Simulation summary

## Hf6Ni2S (C2/m)
r2SCAN meta-GGA results
free-carrier plasma frequency: 2.87 eV
Fermi-surface rms average of v_F: 2.80 ×10⁵ m/s
ρ_0λ product: 18.1 ×10⁻¹⁶ Ω m²
minimum plasma frequency: 2.06 eV
plasma frequency along the direction where it is highest: 3.74 eV
resistivity × MFP along the best axis: 11.9 ×10⁻¹⁶ Ω m²

## PtRuO4 (Cmmm)
r2SCAN meta-GGA results
free-carrier plasma frequency: 0.34 eV
Fermi-surface rms average of v_F: 1.15 ×10⁵ m/s
ρ_0λ product: 527 ×10⁻¹⁶ Ω m²
minimum plasma frequency: 0.30 eV
plasma frequency along the direction where it is highest: 0.36 eV
resistivity × MFP along the best axis: 465 ×10⁻¹⁶ Ω m²